{"formula": "monoclinic AuAl", "sg": "No. 11", "case": "r2SCAN structure, axes b < a < c", "xc": "PBEsol + Boltzmann transport with a constant mean free path", "remark": "the same calculation in r2SCAN missed its lab check; a component's sign depends on the scattering that is assumed; so anisotropic that a polycrystal's value can lie far from the mean", "ordinary Hall coefficient R0 in the weak-field limit at 295 K, averaged over directions (negative for electron-like carriers) [×10⁻¹⁰ m³/C]": 0.539}